DFT results

Task: estimate the r2SCAN with spin–orbit coupling result for La1 S6 Sc3 (space group P2_1/m) (remark: The undoped crystal's own electrons and holes change the coefficient by 10 μV/K or more up to 10¹⁸ per cm³ at 900 K, and the second set's often at heavier doping and lower temperature too. Those values hang on the gap, and on giving electrons and holes the same relaxation time. r2SCAN usually makes a gap too narrow. HSE06 gives these bands a gap of 1.45 eV).
Answer: σ/τ (undoped, 600 K) 0.00036 ×10¹⁸ per Ω m s and σ/τ (undoped, 900 K) 0.013 ×10¹⁸ per Ω m s

Task: estimate the r2SCAN with spin–orbit coupling result for Ag2 Mg1 S1 Se3 Si1 (space group Cm).
Answer: conductivity-to-relaxation-time ratio (undoped, most conductive direction, 900 K) 0.0020 ×10¹⁸ per Ω m s, intrinsic conductivity per relaxation time σ/τ at 900 K along the second most conductive axis 0.0018 ×10¹⁸ per Ω m s and smallest eigenvalue of the σ/τ tensor at zero doping and 900 K 0.0015 ×10¹⁸ per Ω m s